Calculated properties

PBE+D3(BJ) gives an atomically thin sheet of MoSeTe a calculated band gap E_g of 1.36 eV.
HSEsol gives an atomically thin sheet of molybdenum(IV) sulfide (double layer, interlayer rotation 180°, S–S eclipsed across the interface) a CBM depth below vacuum of 4.00 eV.
PET-MAD-S 1.6 (machine-learned potential) gives InGaAsBi (Pmm2, no. 25) an enthalpy of formation of -0.17 eV/atom.
HSE06@PBE predicts that RbLaHfZrO₆ (Amm2, no. 38) (superlattice, 2/2 stacking) has a calculated band gap E_g of 5.17 eV.
MACE-MPA-0 (machine-learned potential) predicts that Cd₄TeSSe₂ (P3m1, no. 156) (superlattice, 1/1 stacking) has a C44 of 11.84 GPa, a Hill-averaged Poisson ratio of 0.346, a polycrystalline P-wave velocity of 3.333 km s⁻¹, a transverse sound velocity v_t of the polycrystalline aggregate of 1.618 km s⁻¹ and a Debye temperature Θ_D from the average sound velocity of 172.6 K.
PET-MAD-S 1.6 (machine-learned potential) predicts that Li₂BrCl (R3̄m, no. 166) (superlattice, 2/2 stacking) has a volume per atom of 18.6 Å3/atom.
PBEsol gives Sn₂SeS₃ (C2, no. 5) an electron band mass of 0.26 m₀.
PBE+rVV10L predicts that WMoSeSTe₂ (P3m1, no. 156) (superlattice, 1/1 stacking) has a directional harmonic mean hole mass ⟨1/m_h*⟩⁻¹ of 1.131 m₀.
HSE06@PBE gives a sheet of PtO2 (two layers, turned 180°, O over a deeper O) a calculated band gap E_g of 3.04 eV.
PBE gives osmium (P6₃/mmc, no. 194) a D(E) averaged from about 0.4 eV below to about 0.4 eV above E_F of 0.596 states/eV per atom, a Drude plasma energy ħω_p averaged over directions of 8.577 eV, a Drude plasma frequency for light polarized in the basal plane of 8.081 eV, an ω_p ∥ c of 9.492 eV, a ρ × λ (directional average) of 5.497 10⁻¹⁶ Ω m² and a ρλ figure of merit for basal-plane transport of 6.373 10⁻¹⁶ Ω m².
HSE06 gives B₂AsSb (R3m, no. 160) a calculated band gap E_g of 1.29 eV.
PBEsol predicts that MoWRe₆ (P6̄m2, no. 187) (superlattice, 1/1 stacking) has a D(E) averaged from about 0.4 eV below to about 0.4 eV above E_F of 0.979 states/eV per atom.
PBE predicts that Cd₃ZnTeSSe₂ (Pm, no. 6) (superlattice, 1/1 stacking) (remark: doubtful: it includes the strain energy of another functional's geometry) has an enthalpy of formation of -0.57 eV/atom.
PBE gives TiWAl2Co2 (Imm2) (1 + 1 superlattice) a volumetric mass density of 8.369 g/cc, an average nearest-neighbour interatomic distance of 2.509 Å, a unit-cell parameter a of 4.875 Å, a b-axis length of 4.955 Å, a unit-cell parameter c of 6.629 Å and a mean interatomic distance between cobalt and its 6 nearest neighbouring atoms of 2.413 Å.
MACE-MPA-0 (machine-learned potential) gives WMoP₂SbAs (Pm, no. 6) (superlattice, 2/2 stacking) a G_Hill of 68.60 GPa, a Young's modulus (Voigt–Reuss–Hill average) of 176.0 GPa, a Hill-averaged Poisson ratio of 0.283, a polycrystalline P-wave velocity of 5.094 km s⁻¹, a transverse sound velocity v_t of the polycrystalline aggregate of 2.802 km s⁻¹ and a Debye temperature Θ_D from the average sound velocity of 361.2 K.
MACE-MPA-0 (machine-learned potential) gives LaTeCl (Pnma, no. 62) an enthalpy of formation of -2.07 eV/atom.